Calculated properties

Within DFT-HSE06, substitutional Cl in diamond (C) (M_tot = 1 μ_B at q = +2, M_tot = 2 μ_B at q = +1) (remark: the spin is unsure; such values missed their lab check) is found to have a lattice relaxation energy in charge state +2, starting from the relaxed structure of charge state +1 of 0.55 eV, a HR factor, q = +2, starting at the q = +1 geometry of 6.8, a 1D effective phonon energy ħΩ, charge +2, +2/+1 CCD of 81 meV, a lattice relaxation energy in charge state +1, starting from the relaxed structure of charge state +2 of 0.66 eV, a HR factor, q = +1, starting at the q = +2 geometry of 8.9 and a 1D effective phonon energy ħΩ, charge +1, +2/+1 CCD of 75 meV.